First-principles data

- PtZr6Si2 [P-62m]: r²SCAN calculated band gap with spin-orbit coupling 0.00 eV
- SnPdNb2 [P4/mmm]: r²SCAN calculated band gap with spin-orbit coupling 0.00 eV
- Sr2TlSi2 [Cmmm]: r²SCAN calculated band gap with spin-orbit coupling 0.00 eV
- Sn4PdIr3Ba2 [P-4m2]: r²SCAN calculated band gap with spin-orbit coupling 0.00 eV
- Sn2Sr2AsP [P4mm]: HSE06 calculated band gap with spin-orbit coupling 0.00 eV
- Ta2P5 [Pnma]: r²SCAN calculated band gap with spin-orbit coupling 0.00 eV
- In3AuPt4Ba2 [P-4m2]: r²SCAN calculated band gap with spin-orbit coupling 0.00 eV
- GeTaS3 [Pnma]: HSE06 calculated band gap with spin-orbit coupling 0.00 eV
- NaHg2Br [Cmcm]: HSE06 calculated band gap with spin-orbit coupling 0.00 eV
- Y5AgTe4 [I4/m]: HSE06 calculated band gap with spin-orbit coupling 0.00 eV
- U3K3GeS8 [R-3m]: r²SCAN+rVV10 calculated band gap with spin-orbit coupling 0.00 eV
- Ir2Sr2O7 [Fd-3m]: r²SCAN calculated band gap with spin-orbit coupling 0.00 eV